Sr(BF4)(PF6) (space group P-62m) | HSE06 | high-frequency dielectric constant: 1.84 | refr. index: 1.36 | birefringence δ: 0.003 | sub-bandgap reflectance: 0.023 | electronic part of the polarisability (α_el): 8.90 Å³ per formula unit
monoclinic SnZrSr2O6 (space group P2_1/c, no. 14) | r2SCAN (remark: without LO-TO splitting) | highest-frequency Γ mode without LO–TO splitting: 777 cm-1
CaNiF6 (space group R-3) | r2SCAN+U | constant-volume specific heat capacity at 298 K: 0.747 J/(g K)
monoclinic Ho3SbO3 (space group C2/m, no. 12) | r2SCAN | nearest-neighbour bond length d(Ho–O): 2.18 Å | nearest-neighbour bond length d(Ho–Sb): 3.14 Å